First-principles data

Task: estimate the RPBE ΔSCF on r2SCAN+rVV10 geometries result for a surface Co atom (bonded to H and 9 Co; level with the adsorbate-free surface's top heavy atom; one of 3 alike) beside reacted SiH2I2 (split into SiH (on Co), H (on Co) and 2 × I (on Co)) on clean Co(0001) (coverage 1.19 per nm²) (remark: its lab check passed, but had no case like this; other products may be lower; about the mean of a spin-split line).
Answer: core-level Co 2p3/2 binding-energy shift (relative to the substrate's own line) -0.16 eV

Task: estimate the RPBE ΔSCF on r2SCAN+rVV10 geometries result for a surface Co atom (bonded to 7 Si, and to Si of the adsorbate; 0.6 Å below the adsorbate-free surface's top heavy atom) beside intact adsorbed SiH2 on (111)-oriented CoSi2 with a bare surface ending in the atomic planes Si, Co, Si (coverage 0.91 per nm²) (remark: its lab check passed, but had no case like this).
Answer: core-level Co 2p3/2 binding-energy shift (relative to the substrate's own line) -0.11 eV

Task: estimate the PBEsol ΔSCF on r2SCAN+rVV10 geometries result for a Co atom (bonded to 6 C, and to Si of the surface) of intact adsorbed CoCp(CO)2 on unpassivated silicon (100) in the p(2×2) tilted-dimer structure (coverage 0.85 per nm²) (remark: not checked against measurements; partly dissociated, with a bond stretched by over 18%; less sure, as electrons probably drifted into a level that the hole pulls down; less sure for a transition metal in a compound).
Answer: core-level Co 2p3/2 binding-energy shift (relative to Co bonded to 7 C in gaseous CoCp(CO)2) -0.45 eV